Simulation summary

At the hybrid DFT (HSE06) level, Al2BAs3 [Imm2] (shear strain of +0.75% between the [001] and [100] directions) shows a calculated energy band gap of 1.4 eV.
According to DFT (PBEsol), CdZn2SeTe2 [P3m1] has a cell volume per atom of 28 A^3/atom.
At the DFT (PBEsol) level, Lu3ZnN [P4/mmm] shows an average DOS within approximately ±0.2 eV of the Fermi level of 0.929 states/eV per atom, a modulus of rigidity (Hill average) of 54.07 GPa, an E_Hill of 136.1 GPa, a C11 of 161.5 GPa, a C12 of 62.91 GPa and a C13 of 63.13 GPa.
According to MS2, Zr3NbAl2C2 [P3m1] (+2% biaxial strain in the (0001) plane) has a calculated energy band gap of 0.0 eV.
According to DFT (r2SCAN), TlPtBiO6 [P312] (-0.8% biaxial strain in the (10-10) plane) has a cell length c of 4.626 Å, a density of 9.902 g/cm3, an average nearest-neighbor distance of 2.045 Å, a shortest Bi–neighbor distance in the first coordination shell of 2.125 Å, a distance from bismuth to the furthest atom in its first coordination sphere of 2.133 Å and a strain along the (10-10) plane normal of 0.717 %.
According to EV93, Y5NbZn6 [Immm] has an average DOS within approximately ±0.4 eV of the Fermi level of 0.805 states/eV per atom.
According to PET-OMAD-S (machine-learned potential), V2B [I4/mcm] has a C44 of 185.8 GPa, a Poisson's ratio νH in the Hill approximation of 0.213, a polycrystalline longitudinal sound velocity of 8.395 km/s, a transverse wave speed cT in a polycrystalline solid of 5.066 km/s and an elastic Debye temperature θD of 767.4 K.
At the DFT-LDA level, Ca2Al2S5 [P-3m1] shows a me* of 0.28 mₑ.